Simulation summary

| Compound | System | Functional | Surface energy [J/m2] |
|---|---|---|---|
| thortveitite-type Lu$_{2}$Si$_{2}$O$_{7}$ | (132) surface | DFT (r2SCAN) | 1.36 |